Computed values

Task: estimate the PBEsol result for the (11-20) face of LaAlH6 (R-3m, no. 166) (12.9 Å thin film).
Answer: E_surf 0.55 J m-2

Task: estimate the LDA result for Ge2Si (C2/m).
Answer: calculated energy gap 0.51 eV

Task: estimate the PBE result for a (11-20) film of Ti (about 9 Å thick, with Ta for the outermost Ti).
Answer: average nearest-neighbor distance 2.765 angstrom, distance between the outermost atomic planes 6.964 angstrom and nearest-neighbour distance from a substitution site to the rest of the slab 2.750 angstrom

Task: estimate the LDA result for Ga-site Ti (site 1 of 2) in defect chalcopyrite mercury gallium selenide (I-4, no. 82) (10% Ti-doped).
Answer: net spin magnetic moment per cell 0.926 μ_B and largest local magnetic moment (spin contribution) 0.647 μ_B

Q: What does PBE give for the (10-10) surface of sudburyite (PdSb) (P63/mmc) (3.6 Å film)?
A: The work function is 4.99 eV.

Task: estimate the PBE result for Al-site Ge in InAlZnO4 (R3m, no. 160) (site fraction 1/4).
Answer: unit cell dimension a 3.328 angstrom, lattice parameter c 26.05 angstrom, average distance from the dopant site to its 5 nearest neighbors 1.922 angstrom and relative change in mean atomic volume 2.415 %

Q: What does r²SCAN give for an atomically thin sheet of ZrSnS4?
A: The ionisation energy is 6.83 eV.

Q: What does PET-OMAD-S+D3(BJ) (machine-learned potential) give for the (11-20) face of MgZn3S2Se2 (P3m1, no. 156) (10.0 Å thin film)?
A: The E_surf is 0.64 J m-2.

Q: What does LDA give for an atomically thin sheet of Sc2SeTe2 (R-3m, no. 166) (2-layer slab)?
A: The work function is 5.30 eV.

Task: estimate the WC result for the (11-20) surface of In2GaP2Sb (P3m1) (4.3 Å film).
Answer: electron affinity (EA) 3.75 eV

Task: estimate the PBE result for ZrTaC2 (P4/mmm) (remark: doubtful).
Answer: N(E) within ~0.4 eV of EF 0.284 states/eV per atom

Task: estimate the SevenNet-0 (machine-learned potential) result for a neutral missing Al atom in ordered Ga0.5Al0.5P (P3m1, no. 156) (36-atom supercell, referenced to the pure elements).
Answer: E_f 3.38 eV

Task: estimate the r²SCAN result for MgMn6Sn6 (P6/mmm, no. 191).
Answer: magnetic moment 1.57 Bohr magnetons per atom

Task: estimate the HSE06@PBE result for Hf3S3TeSe2 (P31m, no. 157).
Answer: calculated energy gap 0.95 eV

Q: What does r2SCANh give for the (010) face of thallium metavanadate (Pbcm, no. 57) (16.4 Å thin film)?
A: The calculated energy gap is 3.67 eV.

Q: What does PBE give for the (11-20) face of In2GaPAs2 (P3m1, no. 156) (8.4 Å thin film)?
A: The electron affinity (EA) is 4.02 eV.